* gaseous GaEt, name: ethylgallium: r²SCAN-D4//ωB97X-D3(BJ) (remark: not checked against measurements) adiabatic ionization potential 7.25 eV
* SiF2* → SiF* + F* on Mo(111): harmonic transition-state theory on rev-vdW-DF2 (remark: this method missed its lab check on barriers) log10(k1/s⁻¹), forward step, T = 200 °C 10.5, log10(k1/s⁻¹), forward step, T = 300 °C 10.9, log10(k1/s⁻¹), forward step, T = 400 °C 11.2, log10 of the reverse reaction rate per site in s⁻¹ at unit coverages and 300 °C 7.3, common logarithm of the reaction probability per molecule striking the surface from the gas at 300 °C 0.0
* gaseous FeBr(CO)2, name: bromodicarbonyliron: ωB97M-V//ωB97X-D3(BJ) (remark: not checked against measurements; a ground state's spin is unsure; spin-contaminated) electron affinity (vertical) 1.43 eV
* (110)-oriented silicon with hydrogen surface termination outside the reaction site, band of the As-H stretch of AsH2 bonded to Si (one mode per cell) at the reacting site after the step AsH3(g) → AsH2* + H* (at two bonded surface atoms (bare Si and bare Si)), 1.3 nm² cell: r²SCAN+rVV10 (remark: the product may have lower forms) harmonic wavenumber 2206 cm⁻¹, anharmonic wavenumber ν̃_anh (Morse approximation) 2130 cm⁻¹, ω_harm (D in place of H) 1572 cm⁻¹
* amorphous Si3N4 with 4.3×10¹⁴ cm⁻² NH2 and 4.3×10¹⁴ cm⁻² NH, HfCl4 adsorbed on a full inhibitor layer of butyltrihydroxysilane (bound by Si(nBu)(OH)3 + NH2* → SiC4H11O3* + NH3; 3.4 per nm²), less one molecule per cell,, 1.16 nm² cell: transition-state theory on optB88-vdW//r²SCAN+rVV10 (remark: not checked against measurements; one patch of a glass that a learned potential made; the reference layer relaxed to a lower form; the slab has a lower form; with estimated vibrations) Arrhenius parameter Ea of molecular desorption at 250 °C 1.74 eV, log10 of the rate constant for non-dissociative desorption in s⁻¹ at 150 °C -1.9, log10 of the rate constant for non-dissociative desorption in s⁻¹ at 250 °C 2.0, log10 of the rate constant for non-dissociative desorption in s⁻¹ at 350 °C 4.7
* amorphous Ta2O5 with 4.7 OH per 100 Å² of surface, reaction Ru(tmm)(CO)3 → Ru(tmm)(CO)2* + CO (Ru(tmm)(CO)3 = tricarbonyl(trimethylenemethane)ruthenium) at a full inhibitor layer of (dimethylamino)trimethylsilane (bound by SiMe3(NMe2) + H* → SiC3H9* + C2H7N; 3.9 per nm²), less one molecule per cell,, 1.27 nm² cell, gas at 10 Pa: transition-state theory on HSE06-D3(BJ)//r²SCAN+rVV10 (remark: not checked against measurements; one patch of a glass that a learned potential made; the slab has a lower form; with estimated vibrations) log10 of the net rate per site in s⁻¹ at 150 °C, for this reaction in the absence of competing ones -20.9, log10 of the net rate per site in s⁻¹ at 250 °C, for this reaction in the absence of competing ones -17.1, log10 of the net rate per site in s⁻¹ at 350 °C, for this reaction in the absence of competing ones -14.5
* the reaction Mo((CH3)3CN)2(N(CH3)2)2(NH2)* → Mo((CH3)3CN)2(N(CH3)2)(NH2)* + N(CH3)2* on Mo/N-terminated β-Mo2N(001): harmonic transition-state theory on rev-vdW-DF2 (remark: this method missed its lab check on barriers) log10(k1/s⁻¹), forward step, T = 200 °C 11.4, log10(k1/s⁻¹), forward step, T = 300 °C 11.7, log10(k1/s⁻¹), forward step, T = 400 °C 11.9, log10 of the reverse reaction rate per site in s⁻¹ at unit coverages and 300 °C -5.7
* dissociation of gaseous GeH3(SiH3) into GeH3 and SiH3: CCSD(T)//ωB97X-D3(BJ) (remark: not checked against measurements) bond cleavage energy at 0 K 3.10 eV
* gas-phase dissociative electron attachment e⁻ + c-C4H3F5 → C4H3F4 (SMILES F[C]1CC(F)C1(F)F) + F⁻, parent molecule: 1,1,2,2,3-pentafluorocyclobutane: ωB97M-V//ωB97X-D3(BJ) (remark: not checked against measurements) minimum energy thermochemically required for the reaction at 0 K 1.76 eV
* wurtzite cadmium sulfide in P6_3mc, hexagonal, W-on-Cd substitution (W_{Cd}): hybrid DFT (HSE06) nearest-neighbour W–S distance, charge state +3 2.25 Å, off-center distance of the W dopant, charge state +3 0.02 Å, nearest-neighbour W–S distance, charge state +2 2.32 Å, off-center distance of the W dopant, charge state +2 0.02 Å, nearest-neighbour W–S distance, charge state +1 2.37 Å, off-center distance of the W dopant, charge state +1 0.12 Å
* freestanding (001)-oriented tetragonal ZrO2 (P42/nmc) thin film with a thickness of 6 cation layers, indexed on a 3.6 × 3.6 × 5.2 Å cell, with 1 × (O replaced by 2 F) on each face per 26 Å² cell: r²SCAN+rVV10 (remark: not checked against measurements; the film left that phase as it relaxed, and what it became depends on the search) vertical distance from cation layer 1 to cation layer 2, counted from the surface and averaged over the upper and lower faces 2.644 Å, vertical distance from cation layer 2 to cation layer 3, counted from the surface and averaged over the upper and lower faces 2.640 Å, vertical distance from cation layer 3 to cation layer 4, counted from the surface and averaged over the upper and lower faces 2.638 Å
* an extra Y atom in organosilicate glass (SiCOH) with two methyl groups to three Si, charge +1, Fermi level at mid-gap, mean over cells' lowest sites: PBEsol on r²SCAN geometries (remark: not checked against measurements; the glass is a bond-switching model) dissolution energy relative to bulk Y -0.62 eV, E_sol vs. isolated Y atom -5.24 eV
* cubic gallium arsenide, Ru-on-Ga substitution (Ru_{Ga}), net spin 0 μB at charge +1 and 1 μB at charge 0: DD-r²SCAN (remark: from an extrapolated curve; such barriers missed their lab check, and real ones can be far lower) classical electron capture barrier at charge +1 from the configuration coordinate diagram 0.48 eV
* dissociation step *CHCHCHC → *CHCHC + *CH on O/Ru(0001) with 11.8 O atoms per nm² already on the surface, 1.02 nm² cell: optB88-vdW//rev-vdW-DF2 (remark: not checked against measurements; the layer rearranges into a higher form than its reference, and a lower one may exist) reaction energy with each species adsorbed separately 0.20 eV
* reaction of an adsorbed fluorine atom with NH3* to produce surface-bound NH2 and HF species on the Si-terminated C49-TiSi2(021) facet (unit cell with a < c < b): r²SCAN+rVV10//rev-vdW-DF2 (remark: the same calculation in rev-vdW-DF2 missed its lab check) activation energy Ea (reference: reactants adsorbed separately) 1.00 eV
* amorphous phase of In-Ga-Zn-O with 1:1:2 cation stoichiometry, O atom (bonded to 2 In and 1 Ga; 3.74 Å from the defect) at interstitial H (charge -1; as H on metal; nearest metals Zn at 1.7 Å, Zn at 1.8 Å, Ga at 2.2 Å, Zn at 2.9 Å and Zn at 3.1 Å): HSE06 on r²SCAN geometries (remark: such values missed their lab check; a learned potential made the glass; usually not the lowest form at this charge; includes a lasting rearrangement of the glass) ¹⁷O quadrupole coupling constant (C_Q) 4.61 MHz
* silanol-terminated SiO2 (α-cristobalite, (101) face) with 4.9 single ≡Si–OH sites per nm², W atom (bonded to O and 4 F, and to O of the surface) of intact adsorbed WOF4, coverage 0.61 per nm²: HSE06 ΔSCF on r²SCAN+rVV10 geometries (remark: its lab check passed, but had no case like this; its calibration, in a metal, may not carry over; less sure, as electrons probably drifted into a level that the hole pulls down; functionals disagree widely; less sure for a transition metal in a compound) W 4f7/2 binding energy (referenced to the vacuum level of the adsorbate-free surface, calibrated to one measured line) 44.11 eV
* interfacial Ge at coincident Cu(111)/Ru(0001), substituting on the most compressed Cu site, one solute atom per 0.72 nm², matched at 13:12 surface cells, rotated by 16.1°, Ru strained by -2.7% and -2.7%: DFT (r2SCAN) (remark: not checked against measurements; an idealized interface, with no sites tried inside the Ru) segregation energy ΔE_seg from a bulk Cu substitutional site (negative if bound) 0.02 eV
* surface-bound C2H2 on silicon-terminated CoSi2(111): r²SCAN+rVV10//rev-vdW-DF2 (remark: the same calculation in rev-vdW-DF2 missed its lab check) adsorption energy, with more negative values meaning stronger binding -2.83 eV, E_f (vs. CH4(g), H2(g)) 2.08 eV
* gaseous SnCl2(AsH3), name: (arsine)dichlorotin: CCSD(T)//ωB97X-D3(BJ) (remark: not checked against measurements) first vertical ionization energy 9.29 eV, adiabatic ionization potential 8.80 eV, electron affinity (vertical) 0.42 eV, adiabatic EA with the anion optimized to a complex of weakly interacting fragments 1.42 eV, vertical detachment energy (VDE) of the anion as a loosely bound fragment complex 1.83 eV
* one extra H2O molecule (intact or dissociated into two OH groups) in amorphous In-Ga-Zn-O (In:Ga:Zn = 1:1:4), mean over sites beside voids, Fermi level at the conduction band minimum, against water vapour: hybrid DFT (HSE06) (remark: a learned potential made the glass; not checked against measurements, and a related check on crystals missed; without dispersion) formation energy (charge 0, as two hydroxyls) -1.04 eV, formation energy (charge 0, as a whole molecule) -0.36 eV
* amorphous In-Ga-O with In:Ga = 3:1, O atom (bonded to 3 In and 1 Ga at 1.98 to 2.54 Å), defect-free, quenched sample 1: HSE06 on r²SCAN geometries (remark: such values missed their lab check; a learned potential made the glass) ¹⁷O quadrupole coupling constant (C_Q) 2.41 MHz
* gas-phase electron-impact dissociative ionization e + Ir(SiH3)(CO)3 → Ir(CO)3⁺ + SiH3 + 2e: ωB97M-V//ωB97X-D3(BJ) (remark: not checked against measurements) minimum energy thermochemically required for the reaction at 0 K 10.77 eV
* gas-phase reaction InH2(nPr) → InH2 + nPr: ωB97M(2)//PBE0-D3(BJ) (remark: not checked against measurements) reaction enthalpy for bond cleavage at 298 K 256.8 kJ mol⁻¹